Computed values

[r2SCAN+rVV10 shifted to the HSE06 gap] monoclinic Pb4(CO3)Cl6·H2O (P2_1/m, No. 11): direct-transition absorption onset at α = 1 × 10⁴ cm⁻¹ = 4.75 eV, calculated excess of the optical onset over the energy gap = 0.20 eV, direct-transition absorption onset at α = 10 × 10⁴ cm⁻¹ = 5.11 eV, coefficient of direct absorption for 589 nm light = 0.00 per μm, ideal solar cell efficiency η (thickness L = 0.5 μm, direct absorption) = 0.0 %
[r2SCAN+U shifted to the HSE06 gap] pseudobrookite cobalt dititanate: direct-transition absorption onset at α = 1 × 10⁴ cm⁻¹ = 3.58 eV, calculated excess of the optical onset over the energy gap = 0.40 eV, direct-transition absorption onset at α = 10 × 10⁴ cm⁻¹ = 4.07 eV, coefficient of direct absorption for 589 nm light = 0.00 per μm, ideal solar cell efficiency η (thickness L = 0.5 μm, direct absorption) = 1.1 %
[r2SCAN+U shifted to the HSE06 gap] rhombohedral LiCa3FeO6 (R-3c, No. 167): direct-transition absorption onset at α = 1 × 10⁴ cm⁻¹ = 2.93 eV, calculated excess of the optical onset over the energy gap = 0.15 eV, direct-transition absorption onset at α = 10 × 10⁴ cm⁻¹ = 3.15 eV, coefficient of direct absorption for 589 nm light = 0.00 per μm, ideal solar cell efficiency η (thickness L = 0.5 μm, direct absorption) = 5.2 %
[r2SCAN shifted to the HSE06 gap] Cu5O2(SeO3)2Cl2 (P21/c): direct-transition absorption onset at α = 1 × 10⁴ cm⁻¹ = 3.31 eV, calculated excess of the optical onset over the energy gap = 0.02 eV, direct-transition absorption onset at α = 10 × 10⁴ cm⁻¹ = 3.35 eV, coefficient of direct absorption for 589 nm light = 0.00 per μm, ideal solar cell efficiency η (thickness L = 0.5 μm, direct absorption) = 2.2 %
[r2SCAN shifted to the HSE06 gap] rhombohedral Na3Ca3ReO8 (R-3m, No. 166): direct-transition absorption onset at α = 1 × 10⁴ cm⁻¹ = 2.81 eV, calculated excess of the optical onset over the energy gap = 0.06 eV, direct-transition absorption onset at α = 10 × 10⁴ cm⁻¹ = 3.11 eV, coefficient of direct absorption for 589 nm light = 0.00 per μm, ideal solar cell efficiency η (thickness L = 0.5 μm, direct absorption) = 6.5 %
[r2SCAN shifted to the HSE06 gap] rhombohedral NaNdS2 (R-3m, No. 166) (remark: 4f levels left out): direct-transition absorption onset at α = 1 × 10⁴ cm⁻¹ = 3.72 eV, calculated excess of the optical onset over the energy gap = 0.66 eV, direct-transition absorption onset at α = 10 × 10⁴ cm⁻¹ = 3.78 eV, coefficient of direct absorption for 589 nm light = 0.00 per μm, ideal solar cell efficiency η (thickness L = 0.5 μm, direct absorption) = 0.4 %
[r2SCAN+rVV10 shifted to the HSE06 gap] rhombohedral Ag2PtCl6 (silver chloroplatinate) (R-3, No. 148): direct-transition absorption onset at α = 1 × 10⁴ cm⁻¹ = 2.88 eV, calculated excess of the optical onset over the energy gap = 0.10 eV, direct-transition absorption onset at α = 10 × 10⁴ cm⁻¹ = 3.05 eV, coefficient of direct absorption for 589 nm light = 0.00 per μm, ideal solar cell efficiency η (thickness L = 0.5 μm, direct absorption) = 5.8 %
[r2SCAN shifted to the HSE06 gap] Rb2Li3Cl5 (Immm): direct-transition absorption onset at α = 1 × 10⁴ cm⁻¹ = 6.28 eV, calculated excess of the optical onset over the energy gap = 0.23 eV, direct-transition absorption onset at α = 10 × 10⁴ cm⁻¹ = 7.14 eV, coefficient of direct absorption for 589 nm light = 0.00 per μm, ideal solar cell efficiency η (thickness L = 0.5 μm, direct absorption) = 0.0 %
[r2SCAN shifted to the HSE06 gap + spin-orbit coupling] hexagonal Sr7H12At2 (P-6, No. 174): direct-transition absorption onset at α = 1 × 10⁴ cm⁻¹ = 4.20 eV, calculated excess of the optical onset over the energy gap = 0.45 eV, direct-transition absorption onset at α = 10 × 10⁴ cm⁻¹ = 4.47 eV, coefficient of direct absorption for 589 nm light = 0.00 per μm, ideal solar cell efficiency η (thickness L = 0.5 μm, direct absorption) = 0.0 %
[r2SCAN shifted to the HSE06 gap] Li2BeTiO4 (I-4): direct-transition absorption onset at α = 1 × 10⁴ cm⁻¹ = 6.88 eV, calculated excess of the optical onset over the energy gap = 0.08 eV, direct-transition absorption onset at α = 10 × 10⁴ cm⁻¹ = 6.92 eV, coefficient of direct absorption for 589 nm light = 0.00 per μm, ideal solar cell efficiency η (thickness L = 0.5 μm, direct absorption) = 0.0 %
[r2SCAN+U shifted to the HSE06 gap] orthorhombic MgNiCl4 (Imma, No. 74): direct-transition absorption onset at α = 1 × 10⁴ cm⁻¹ = 4.57 eV, calculated excess of the optical onset over the energy gap = 0.16 eV, direct-transition absorption onset at α = 10 × 10⁴ cm⁻¹ = 5.01 eV, coefficient of direct absorption for 589 nm light = 0.00 per μm, ideal solar cell efficiency η (thickness L = 0.5 μm, direct absorption) = 0.0 %
[r2SCAN+U shifted to the HSE06 gap] hexagonal K2MnF6 (potassium hexafluoromanganate) (P6_3mc, No. 186): direct-transition absorption onset at α = 1 × 10⁴ cm⁻¹ = 5.77 eV, calculated excess of the optical onset over the energy gap = 0.04 eV, direct-transition absorption onset at α = 10 × 10⁴ cm⁻¹ = 6.56 eV, coefficient of direct absorption for 589 nm light = 0.00 per μm, ideal solar cell efficiency η (thickness L = 0.5 μm, direct absorption) = 0.0 %
[r2SCAN+rVV10 shifted to the HSE06 gap] orthorhombic NbOF3 (niobium oxytrifluoride) (Aem2, No. 39): direct-transition absorption onset at α = 1 × 10⁴ cm⁻¹ = 4.40 eV, calculated excess of the optical onset over the energy gap = 0.03 eV, direct-transition absorption onset at α = 10 × 10⁴ cm⁻¹ = 4.43 eV, coefficient of direct absorption for 589 nm light = 0.00 per μm, ideal solar cell efficiency η (thickness L = 0.5 μm, direct absorption) = 0.0 %
[r2SCAN+rVV10 shifted to the HSE06 gap] triclinic C18H28CoF6O6 (P-1, No. 2): direct-transition absorption onset at α = 1 × 10⁴ cm⁻¹ = 4.30 eV, calculated excess of the optical onset over the energy gap = 0.54 eV, direct-transition absorption onset at α = 10 × 10⁴ cm⁻¹ = 4.34 eV, coefficient of direct absorption for 589 nm light = 0.00 per μm, ideal solar cell efficiency η (thickness L = 0.5 μm, direct absorption) = 0.0 %
[r2SCAN+rVV10 shifted to the HSE06 gap] KDy2Cl7 (P21/c) (remark: 4f levels left out): direct-transition absorption onset at α = 1 × 10⁴ cm⁻¹ = 6.00 eV, calculated excess of the optical onset over the energy gap = 0.15 eV, direct-transition absorption onset at α = 10 × 10⁴ cm⁻¹ = 6.50 eV, coefficient of direct absorption for 589 nm light = 0.00 per μm, ideal solar cell efficiency η (thickness L = 0.5 μm, direct absorption) = 0.0 %
[r2SCAN shifted to the HSE06 gap] CuCrO4 (C2/c): direct-transition absorption onset at α = 1 × 10⁴ cm⁻¹ = 2.89 eV, calculated excess of the optical onset over the energy gap = 0.07 eV, direct-transition absorption onset at α = 10 × 10⁴ cm⁻¹ = 3.23 eV, coefficient of direct absorption for 589 nm light = 0.00 per μm, ideal solar cell efficiency η (thickness L = 0.5 μm, direct absorption) = 4.7 %
[r2SCAN+rVV10 shifted to the HSE06 gap] monoclinic C6H7N3O (C2/c, No. 15): direct-transition absorption onset at α = 1 × 10⁴ cm⁻¹ = 3.78 eV, calculated excess of the optical onset over the energy gap = 0.15 eV, direct-transition absorption onset at α = 10 × 10⁴ cm⁻¹ = 3.85 eV, coefficient of direct absorption for 589 nm light = 0.00 per μm, ideal solar cell efficiency η (thickness L = 0.5 μm, direct absorption) = 0.3 %
[r2SCAN+rVV10 shifted to the HSE06 gap] C2H8BrN (C2/c): direct-transition absorption onset at α = 1 × 10⁴ cm⁻¹ = 6.32 eV, calculated excess of the optical onset over the energy gap = 0.22 eV, direct-transition absorption onset at α = 10 × 10⁴ cm⁻¹ = 6.58 eV, coefficient of direct absorption for 589 nm light = 0.00 per μm, ideal solar cell efficiency η (thickness L = 0.5 μm, direct absorption) = 0.0 %
[r2SCAN+rVV10 shifted to the HSE06 gap] monoclinic C4H16Cd2O15S (C2/c, No. 15): direct-transition absorption onset at α = 1 × 10⁴ cm⁻¹ = 6.85 eV, calculated excess of the optical onset over the energy gap = 0.40 eV, direct-transition absorption onset at α = 10 × 10⁴ cm⁻¹ = 7.51 eV, coefficient of direct absorption for 589 nm light = 0.00 per μm, ideal solar cell efficiency η (thickness L = 0.5 μm, direct absorption) = 0.0 %
[r2SCAN+rVV10 shifted to the HSE06 gap] triclinic C10H7NS (P-1, No. 2): direct-transition absorption onset at α = 1 × 10⁴ cm⁻¹ = 4.13 eV, calculated excess of the optical onset over the energy gap = 0.09 eV, direct-transition absorption onset at α = 10 × 10⁴ cm⁻¹ = 4.23 eV, coefficient of direct absorption for 589 nm light = 0.00 per μm, ideal solar cell efficiency η (thickness L = 0.5 μm, direct absorption) = 0.0 %
[r2SCAN shifted to the HSE06 gap] rhombohedral CsTl(SeO4)2 (R-3, No. 148): direct-transition absorption onset at α = 1 × 10⁴ cm⁻¹ = 4.38 eV, calculated excess of the optical onset over the energy gap = 0.51 eV, direct-transition absorption onset at α = 10 × 10⁴ cm⁻¹ = 4.92 eV, coefficient of direct absorption for 589 nm light = 0.00 per μm, ideal solar cell efficiency η (thickness L = 0.5 μm, direct absorption) = 0.0 %
[r2SCAN+rVV10 shifted to the HSE06 gap] orthorhombic Fr2CoS2 (Ibam, No. 72): direct-transition absorption onset at α = 1 × 10⁴ cm⁻¹ = 3.13 eV, calculated excess of the optical onset over the energy gap = 0.01 eV, direct-transition absorption onset at α = 10 × 10⁴ cm⁻¹ = 3.19 eV, coefficient of direct absorption for 589 nm light = 0.00 per μm, ideal solar cell efficiency η (thickness L = 0.5 μm, direct absorption) = 3.2 %
[r2SCAN shifted to the HSE06 gap] Li3Pr2(BO3)3 (P21/c) (remark: 4f levels left out): direct-transition absorption onset at α = 1 × 10⁴ cm⁻¹ = 6.64 eV, calculated excess of the optical onset over the energy gap = 0.22 eV, direct-transition absorption onset at α = 10 × 10⁴ cm⁻¹ = 7.47 eV, coefficient of direct absorption for 589 nm light = 0.00 per μm, ideal solar cell efficiency η (thickness L = 0.5 μm, direct absorption) = 0.0 %
[r2SCAN+rVV10 shifted to the HSE06 gap] monoclinic Rb2Tb2ZrS6 (C2/m, No. 12) (remark: 4f levels left out): direct-transition absorption onset at α = 1 × 10⁴ cm⁻¹ = 3.44 eV, calculated excess of the optical onset over the energy gap = 0.65 eV, direct-transition absorption onset at α = 10 × 10⁴ cm⁻¹ = 3.56 eV, coefficient of direct absorption for 589 nm light = 0.00 per μm, ideal solar cell efficiency η (thickness L = 0.5 μm, direct absorption) = 1.4 %